Calculated properties

[r2SCAN meta-GGA] Ti2S [P63/mmc], on the lattice of Zr2S: mean distance to the nearest neighbour = 2.649 Å, mean distance from the Ti site to its 3 nearest neighbours = 2.649 Å
[r2SCAN meta-GGA] Ga5N3As2 [No. 160], fixed Ga5N3P2 cell: mean distance to the nearest neighbour = 2.039 Å, mean distance from the As site to its 4 nearest neighbours = 2.296 Å